DD-RSH-CAM gives a Sb vacancy (VSb) in Ga2AlSb3 in I-4m2, tetragonal (2c position, (x, y, z) = (0, 0.5, 0.25)) (remark: further charges may be stable) a (+1/-1) CTL above the VBM of 0.41 eV and a (+1/-1) CTL below the CBM of 0.86 eV.
HSE06 + SOC predicts that positive charge carriers (holes) in α-PbO2 has a thermopower at 900 K for a doping level of 1e+18 cm⁻³ of -125 μV/K, a thermopower at 900 K for a doping level of 1e+19 cm⁻³ of -120 μV/K, a thermopower at 900 K for a doping level of 1e+20 cm⁻³ of 98 μV/K and a thermopower at 900 K for a doping level of 1e+21 cm⁻³ of 244 μV/K.
r²SCAN + SOC gives positive charge carriers (holes) in K2Mg5Sn3 in I4/mmm, tetragonal (remark: The undoped crystal's own electrons and holes change the coefficient by 10 μV/K or more up to 10²¹ per cm³ at 300 K, up to 10²¹ at 600 K and up to 10²¹ at 900 K, and the second set's often at heavier doping and lower temperature too. Those values, of which some even have their sign reversed, hang on the overlap, and on giving electrons and holes the same relaxation time. r2SCAN can close a real gap. HSE06 gives these bands no gap) a thermopower at 300 K for a doping level of 1e+18 cm⁻³ of 0 μV/K.
r²SCAN + SOC predicts that positive charge carriers (holes) in La3YS6 in R-3, rhombohedral has a thermopower at 300 K for a doping level of 1e+21 cm⁻³ of 104 μV/K.
DFT (r2SCAN) predicts that the 193Ir Mössbauer spectrum of Ir2Zn11 in I-43m, cubic has an Ir quadrupole splitting of -0.68 mm/s, a principal EFG component Vzz at the Ir site of -4.40 ×10²¹ V/m² and an EFG asymmetry parameter η at the Ir site of 0.00.
DFT (r2SCAN) gives the 197Au Mössbauer spectrum of Cu2AuIn in Pmmn an Au quadrupole splitting of 0.21 mm/s, a principal EFG component Vzz at the Au site of 1.88 ×10²¹ V/m² and an EFG asymmetry parameter η at the Au site of 0.54.
r²SCAN + SOC predicts that TiMnIr6 in P4/mmm, tetragonal has a magneto-crystalline anisotropy energy density K_MCA of -8.56 MJ/m³ and a magnetic anisotropy ΔE of -6.0 meV per magnetic atom.
r²SCAN + SOC predicts that Sc2TiCo2 in C2/c, monoclinic has a magneto-crystalline anisotropy energy density K_MCA of 0.017 MJ/m³ and a magnetic anisotropy ΔE of 0.0044 meV per magnetic atom.